DFT results

r2SCAN gives Ti3Zn2Al2 (Immm) a quadrupole coupling size (Al) of 8.39 MHz and a highest NQR line (Al) of 2.50 MHz.

r2SCAN predicts that HfZrAg4 (P4/mmm) has a quadrupole coupling size (Zr) of 17.6 MHz and a highest NQR line (Zr) of 5.27 MHz.

r²SCAN+rVV10 gives TaNbS4 (Pm) a quadrupole coupling size (Nb) of 57.7 MHz and a highest NQR line (Nb) of 9.59 MHz.

r²SCAN+U gives NaUVO5 (C2/c) a quadrupole coupling size (V) of 6.38 MHz and a highest NQR line (V) of 1.37 MHz.

r2SCAN gives BaCo2Al3 (Cmcm) a quadrupole coupling size (Co) of 19.1 MHz and a highest NQR line (Co) of 4.02 MHz.

r²SCAN+rVV10 predicts that K2Ca2AsP (P4mm) has a quadrupole coupling size (As) of 26.2 MHz, a highest NQR line (As) of 13.1 MHz, a field gradient Vzz (P) of 1.26 ×10²¹ V/m² and a field gradient's asymmetry (P) of 0.00.

r²SCAN+U gives MnV2SbO8 (Cmmm) a quadrupole coupling size (V) of 6.06 MHz, a highest NQR line (V) of 1.20 MHz, a field gradient Vzz (Sb) of -7.90 ×10²¹ V/m², a field gradient's asymmetry (Sb) of 0.43, a quadrupole coupling size (Sb) of 104 MHz and a highest NQR line (Sb) of 30.1 MHz.

r²SCAN+rVV10 predicts that Fr2NbNiS4 (Fddd) has a quadrupole coupling size (S) of 7.03 MHz and a highest NQR line (S) of 3.52 MHz.

r2SCAN predicts that Pd9CuIn2 (P4/mmm) has a quadrupole coupling size (In) of 9.05 MHz and a highest NQR line (In) of 1.51 MHz.

r2SCAN predicts that MgRu2P2 (I4/mmm) has a quadrupole coupling size (Ru) of 0.995 MHz, a highest NQR line (Ru) of 0.299 MHz, a field gradient Vzz (P) of 1.30 ×10²¹ V/m² and a field gradient's asymmetry (P) of 0.00.

r2SCAN gives Mg2GaCrN4 (Pmn21) a quadrupole coupling size (Ga) of 7.87 MHz, a highest NQR line (Ga) of 3.94 MHz, a field gradient Vzz (Cr) of -5.70 ×10²¹ V/m², a field gradient's asymmetry (Cr) of 0.05, a quadrupole coupling size (Cr) of 20.7 MHz and a highest NQR line (Cr) of 10.3 MHz.

r2SCAN predicts that MgScNpO6 (P-31c) has a quadrupole coupling size (O) of 2.20 MHz and a highest NQR line (O) of 0.626 MHz.